Simulation summary

At the rev-vdW-DF2 level, a single Mo adatom on monolayer MoS2 (remark: the same calculation in r2SCAN+rVV10 missed its lab check on barriers; assumes that the spin changes freely along the path; functionals disagree on its spin) shows a hopping diffusion barrier in the easiest direction of 0.613 eV.
According to DFT-PBEsol, an isolated W adatom on Ru(0001) under 1.5% biaxial compressive strain (remark: not checked against measurements) has a hopping diffusion barrier in the easiest direction of 0.638 eV.